Computed values

According to PBEsol+DMFT, V₄Fe in I4/m (pressurized to 6 GPa) has a largest long-lived d-shell local moment in the paramagnetic state of 0.124 μ_B, a highest instantaneous on-site magnetic moment of the d electrons of 1.861 μ_B and a quasiparticle mass enhancement 1/Z of 1.259.